First-principles data

## Ge–Si bond oxidation reaction between Ge(SiH₃)(OH)₂-SiH₃ (cluster representation of SiGe) and the aqueous H₂O₂/NH₃ system, 3 further explicit waters, etchant at 1 mol/L, its parts already together, multistep oxidation
PBE0-D3(BJ)/SMD//B3LYP-D4 results
remark: this method missed its lab check; ωB97M-V's barriers for Ge and SiGe are far above those from measured etch rates
Gibbs energy barrier at 25 °C (largest rise from the reactants or any minimum reached first): 52.5 kJ/mol
log10 of the Eyring rate per bond in s⁻¹ (25 °C, 1 mol/L of preassociated etchant): 3.6

## the reaction SiH2I2* → SiH2I* + I* on Ru/Si-terminated CsCl-type RuSi(110) precovered with 12.3 O per nm², 0.97 nm² cell
optB88-vdW//rev-vdW-DF2 results
remark: the same calculation in rev-vdW-DF2 missed its lab check on clean surfaces' barriers; the surface itself rearranges; the layer rearranges into a lower form than its reference; it may split as it lands; the layer has a lower arrangement that the search missed; counts from the reactant's rearranged layer; the search may have missed a lower arrangement of the layer; may include a further rebuilding of the surface
activation barrier from the adsorbed reactant: 1.57 eV

## diamond cubic silicon in Fd-3m, #227, pair made of F in an interstitial position and a Zn substitutional, in its lowest form at each charge
r2SCAN results
remark: the spin is unsure
lowest principal value of the elastic dipole (positive if it expands the crystal) (charge +1, Fermi level at the valence band top): 5.0 eV
middle principal value of the elastic dipole (positive if it expands the crystal) (charge +1, Fermi level at the valence band top): 5.0 eV
highest principal value of the elastic dipole (positive if it expands the crystal) (charge +1, Fermi level at the valence band top): 18.2 eV

## hexagonal gallium nitride, pair made of a Mn-for-Ga substitution and an In-for-Ga substitution, charge +1, spin 3/2, about C1 symmetry, nucleus: Ga with 4 N at 1.93 to 1.97 Å, 3.21 Å from the atom with the most spin
HSE06 results
quadrupole coupling eQVzz/h of ⁶⁹Ga: 11.8 MHz
field-gradient asymmetry η: 0.34
net spin on the atom (in its Voronoi cell): 0.013 electrons
net s spin on the atom (in its PAW sphere): 0.004 electrons
net p spin on the atom (in its PAW sphere): 0.008 electrons
net d spin on the atom (in its PAW sphere): 0.002 electrons

## fourth transition state in the aqueous cleavage of the Si-N bond of Si(OSiH3)2(NH2)-NHSiH3 (a cluster model of silicon oxynitride) by water (helped by NH3), 3 further explicit waters, etchant at 1 mol/L, associative path; at this point: H transfer
ωB97M-V/SMD//B3LYP-D4 results
Si-N Wiberg bond order (bond to the leaving group): 0.51
intrinsic atomic orbital charge on the central Si: 1.79 e
intrinsic atomic orbital charge on the leaving N: -1.06 e

## the reaction (CH3)2NNH2* → N(CH3)2* + NH2* on Ru(0001) precovered with 2.0 CH2CHCHCH2 per nm², 1.02 nm² cell
RPBE//rev-vdW-DF2 results
remark: the reactant is unbound in this method, so this means little
activation barrier from the adsorbed reactant: 0.30 eV

## C dangling bond with three Si neighbors and an added Br atom near the polar 4H-SiC/SiO₂ interface, 0.9 Å into the 4H-SiC from interface 2, the C face, (000-1), of 4H-SiC against SiO2
r2SCAN results
remark: one site in one model; the site was built around H, so may be tight; a lower structure may be missing; its depth differs with its charge; not checked against measurements
passivation reaction energy (negative if exothermic) exchanging atoms with Br2 molecules (Fermi level at mid-gap of 4H-SiC): -0.33 eV
passivation reaction energy (negative if exothermic) from HBr, releasing 1/2 H2 (Fermi level at mid-gap of 4H-SiC): 0.20 eV

## F_i near the a-Al₂O₃/a-InGaZnO₄ interface, 0.2 Å into the amorphous Al2O3 from interface 1, bonded to 2 Al at charge +1, bonded to 3 Al at charge -1
HSE06 results
remark: one site in one model; includes a wider rearrangement of the stack; involves a charge at which the stack's own anions bond to each other; the defect moves or rebonds away from this site; this method missed its lab check
transition level above valence band of amorphous InGaZnO4 (+1/-1): 1.17 eV
transition level below conduction band of amorphous InGaZnO4 (+1/-1): 1.45 eV
transition level above valence band of amorphous Al2O3 (+1/-1): 0.79 eV
transition level below conduction band of amorphous Al2O3 (+1/-1): 4.65 eV